Calculated properties

r²SCAN gives CaAg₂Zn₂ [I4/mmm] an imaginary dielectric function ε2 (interband only) at 3 eV of 2.4 and an imaginary dielectric function ε2 (interband only) at 5 eV of 5.0.

r²SCAN predicts that Ta₆RhSb [Pm3̄] has a volume of 17.7 Å^3/atom.

In the lab, Cs4(HSeO4)2(H3AsO4)(SeO4) (P21) shows a density of 3.782 g/cm³ (directly measured). r²SCAN gives Cs₄(HSeO₄)₂(H₃AsO₄)(SeO₄) [P2₁] a G of 7.1 GPa, an E of 18.9 GPa, a lateral contraction ratio ν of 0.33, a D_calc of 3.73 g/cc, a hydrostatic bulk modulus of 18.4 GPa and a universal anisotropic index of 0.74.

r²SCAN predicts that CaIr4Zn8 [I4/mmm] has a real part of the relative permittivity at 633 nm of -3.9 and an imaginary part of the dielectric function at 633 nm of 7.7.